Simulation summary

Formula  Symmetry  Method  Remark  Result  experiment
rutile ZnF2  P42/mnm, No. 136  PBE  -  lattice constant a 4.794 Å; lattice parameter c 3.179 Å; density 4.699 g/cm3; average nearest-neighbour interatomic distance 2.062 Å; shortest F–neighbor distance in the first coordination shell 2.062 Å; maximum first-shell bond length around fluorine 2.071 Å  a = 4.703, c = 3.133 Å (tetragonal), density 4.95 g/cm³ (tetragonal)
Ni3Pt2  I4/mmm, No. 139  PBEsol  doubtful: it includes the strain energy of another functional's geometry  formation enthalpy 0.01 eV per atom  -